Simulation summary

Compound, Symmetry, Case, Functional, Remark, Result, expt.
ZnAl2Te4, I-4, -, HSE06 hybrid DFT, -, calculated least direct gap 2.55 eV; calculated band gap with spin-orbit coupling 2.17 eV, -
MnRh5Zn6, No. 71, (101) surface, r2SCAN meta-GGA, -, surface energy 1.9 J/m², -
BeTe, F-43m, -, HSE06 hybrid DFT, -, calculated least direct gap 4.47 eV; density 5.07 g/cm³; energy above competing phases -500 meV/atom, "smallest direct gap = 4.1 eV (298 K), density = 5.09 g/cm³"
Li2ZrN2, No. 164, -, DFT-LDA, -, formation energy -1.4 eV per atom, -
Zr3TiAs4, No. 156, -, r2SCAN meta-GGA, -, bulk modulus 126 GPa, -
Nd2Ni12P7, No. 174, "(21-31) surface, no spin", r2SCAN meta-GGA, -, surface energy 1.4 J/m², -
Nb3In, Pm-3n, (111) surface, r2SCAN meta-GGA, -, work function 3.9 eV, -
La3Sn2O, No. 62, -, r2SCAN meta-GGA, -, volume 31 Å³ per atom, -
Sr3Ni2In3, No. 12, -, r2SCAN meta-GGA, -, volume 27 Å³ per atom, -
MgAgHg, No. 107, "neutral vacancy on the Mg sublattice (VMg), Mg-rich", r2SCAN meta-GGA, -, formation energy 1.2 eV, -
CsTmHgS3, No. 63, "(010) surface, atoms: as cut", r²SCAN+rVV10, 4f levels left out, semilocal ionisation energy 2.85 eV; semilocal electron affinity 0.41 eV, -
ZrOsGe, No. 189, (20-21) surface, r2SCAN meta-GGA, -, work function 4.2 eV, -
Mg2RhIn5, No. 123, -, r2SCAN meta-GGA, -, density 6.84 g/cm³; energy above competing phases 111 meV/atom; cohesive energy 2.77 eV/atom; states at Fermi level 0.43 per eV per atom, -
TiSe5, Cmcm, (010) surface, r²SCAN+rVV10, -, surface energy 0.1 J/m², -
ScHf3Si4, No. 25, -, r2SCAN meta-GGA, -, mean surface energy of the equilibrium shape 1.67 J/m²; share of the equilibrium shape on its main form of face 59.6 %; flatness of the equilibrium shape 1.06; elongation of the equilibrium shape 1.14; sphericity of the equilibrium shape 0.90; formation energy of a 5 nm particle -0.612 eV per atom, -
ZnZr8N4, No. 87, (310) surface, GGA-PBEsol, -, work function 3.6 eV, -
NiNb4Se8, P63/mmc, -, r²SCAN+rVV10, -, volume 20 Å³ per atom, -
AgCdInS3, No. 8, -, r2SCAN meta-GGA, -, density 4.79 g/cm³; energy above competing phases 16 meV/atom; cohesive energy 3.16 eV/atom, -
LiZn2GaS4, I-42m, (101) surface, r²SCAN+rVV10, -, surface energy 0.8 J/m², -
SrAg4Ga8, No. 139, -, r2SCAN meta-GGA, -, adsorption energy of CO by r2SCAN -0.38 eV; adsorption energy of H less that of CO by r2SCAN 0.29 eV, -
CrCu63, Fm-3m, no spin, r2SCAN meta-GGA, -, volume 11 Å³ per atom, -
Pd6Au3Ga, P21/m, -, r2SCAN meta-GGA, -, volume 16 Å³ per atom, -
Pt4Cu3Sn, No. 139, -, r2SCAN meta-GGA, -, calculated band gap 0.0 eV, -
Pb3GeTe4, Pm-3m, "(100) surface, atoms: as cut", r²SCAN+rVV10, -, semilocal ionisation energy 4.52 eV; semilocal electron affinity 4.14 eV, -
Zr6CO, No. 155, -, r2SCAN meta-GGA, -, volume 19 Å³ per atom, -
K2Si4O9, No. 2, -, r2SCAN meta-GGA, -, density 2.34 g/cm³; energy above competing phases -4 meV/atom; cohesive energy 5.92 eV/atom, K2Si4O9 (phase not stated): density = 2.335 g/cm³
Mg5SeS4, No. 166, -, "the study of doping limits (r²SCAN+rVV10, against HSE06's band edges)", -, p-type doping limit above the valence-band top -0.25 eV; n-type doping limit below the conduction-band bottom 0.04 eV; higher doping limit 0.04 eV, -
Ho2AuIn3, No. 156, -, r2SCAN meta-GGA, -, volume 24 Å³ per atom, -
Ga2GeTe, No. 122, (102) surface, RPBE, "on (102), C nearest to Ga, O to Ga and Ge", energy of CO2's fragments side by side in RPBE 0.76 eV, -
CaYO2(O2), Cm, (11-1) surface, r2SCAN meta-GGA, may be polar, surface energy 0.7 J/m², -
Au5Sn2, C2/c, "(001) surface, slab: large", "BEEF-vdW, on RPBE's structures", -, adsorption energy of O by BEEF-vdW 0.86 eV; adsorption energy of OH by BEEF-vdW 0.06 eV; adsorption energy of O less that of OH by BEEF-vdW 0.79 eV, -
Ba3FeNb2O9, No. 164, -, r2SCAN meta-GGA, -, bulk modulus 144 GPa, -